Computed values

With LDA, we obtain for trigonal BLiS2 [P3m1] a directionally averaged hole effective mass (harmonic mean) of 0.874 m_0, a Voigt–Reuss–Hill shear modulus of 22.24 GPa, an isotropic Young's modulus in the Voigt–Reuss–Hill (VRH) scheme of 60.19 GPa, an elastic tensor component C11 of 122.7 GPa and an elastic tensor component C12 of 70.05 GPa.

Calculations on Ca2ZrPbO6 [Fm-3m] with optB88-vdW yield a directionally averaged hole effective mass (harmonic mean) of 1.329 m_0.

With r2SCAN, we obtain for rhombohedral HLiNb2O6 [R3] a directionally averaged hole effective mass (harmonic mean) of 1.748 m_0.

Calculations on Ge2Bi2Te5 [R3m] (+0.75% biaxial strain in the (0001) plane) with rev-vdW-DF2 (remark: doubtful: the gap is so narrow that the bands may be inverted) yield a directionally averaged hole effective mass (harmonic mean) of 0.371 m_0.

Calculations on trigonal Ge2Lu2O5 [P-3m1] with PBE yield a directionally averaged hole effective mass (harmonic mean) of 1.694 m_0.

Calculations on GeSi4 [R3m] with GFN1-xTB (tight binding) yield a directionally averaged hole effective mass (harmonic mean) of 0.271 m_0.

With GLLB-SC, we obtain for trigonal Cd6S5Se [P3m1] (+1.6% biaxial strain in the (10-10) plane, other dimensions held) a directionally averaged hole effective mass (harmonic mean) of 0.476 m_0.

Calculations on rhombohedral Li2O6TiW [R3] with PBE yield a directionally averaged hole effective mass (harmonic mean) of 1.903 m_0.

Calculations on cubic perovskite O3PbZr with BLYP (remark: doubtful) yield a directionally averaged hole effective mass (harmonic mean) of 1.652 m_0.

With PBE, we obtain for ScAlO3 [C2/m] (on the lattice of GaAlO3) (remark: doubtful) a directionally averaged hole effective mass (harmonic mean) of 3.158 m_0.

Calculations on tetragonal Al2CaHfO6 [P4/mmm] (on the lattice of SrAl2HfO6) with PBEsol (remark: doubtful) yield a directionally averaged hole effective mass (harmonic mean) of 0.807 m_0.

Calculations on a sheet of SnCdSe2 (+0.75% uniaxial strain along a shortest lattice vector) with WC yield a directionally averaged hole effective mass (harmonic mean) of 0.670 m_0.